compound & symmetry & system & method & remark & result \\
\hline
tetragonal Mn₄YCaGe₄ & No. 123 & - & r²SCAN with spin–orbit coupling & - & orbital moments (spins along c, Mn) 0.012 μB; orbital moments (spins along a, Mn) 0.013 μB \\
InLa$_{3}$O$_{6}$ & Cmc2$_{1}$, orthorhombic & nickel substitutional on indium (NiIn) & r²SCAN with HSE06 band edges & - & unpaired electrons (charge +3) 0.00 \\
IrBa$_{4}$ & I4$_{1}$/amd, tetragonal & - & r²SCAN & - & field gradient Vzz (Ba) 4.17 ×10²¹ V/m²; field gradient's asymmetry (Ba) 0.84; quadrupole coupling size (Ba) 23.8 MHz; highest NQR line (Ba) 13.2 MHz; field gradient Vzz (Ir) -20.8 ×10²¹ V/m²; field gradient's asymmetry (Ir) 0.00 \\
ZnIrRhBa & R3m, rhombohedral & - & r²SCAN & - & field gradient Vzz (Rh) 0.37 ×10²¹ V/m² \\
LaScMn2Si2C & Cm & - & r²SCAN & - & Curie Weiss temperature -574 K \\
wurtzite InN & - & calculated at 600 K & r²SCAN & - & median free path (heat carriers) 100 nm; median speed (heat carriers) 2.7 km/s; median lifetime (heat carriers) 28 ps \\
Al$_{4}$BaO$_{7}$ & Pnma, orthorhombic & interstitial barium (Ba$_\text{i}$) & r²SCAN with HSE06 band edges & further charges may be stable & transition level below conduction band (+2/+1) 0.76 eV \\
Cu$_{2}$Rb$_{2}$CsCl$_{6}$ & C2/m, monoclinic & - & r²SCAN & - & spin wave stiffness 35 meV Å²; exchange stiffness 0.04 pJ/m \\